DFT results

r2SCAN+rVV10 predicts that triclinic TlIn7Te8Se4 (P1) has a formation energy of -0.4 eV per atom.
DFT-r2SCAN gives monoclinic La5Si2IF (C2/c) a formation energy of -1.3 eV per atom.
DFT-r2SCAN gives trigonal ordered Zr1.5Ti1.5W2Te1.5Se6.5S2 (P3) a formation energy of -1.1 eV per atom.
DFT-HSE06 gives Li2InRhF8 (P21212) a calculated least direct gap of 3.47 eV.
r2SCAN+rVV10 gives Si3C2S2 (P-4m2) a net magnetic moment of 0.0 μB per atom.
r2SCAN+rVV10 gives tetragonal ordered Mg0.75Hg0.25Te (I-42m) a calculated band gap of 1.9 eV.
r2SCAN+rVV10 predicts that BeGaAsTe (P2221) has a static permittivity that screens a point charge of 10.9.
DFT-r2SCAN gives tetragonal La3Fe4Si2B2I (I-4m2) (spin polarisation off) a density of 6.09 g/cm³, a cohesive energy of 4.89 eV/atom and a states at Fermi level of 0.932 per eV per atom.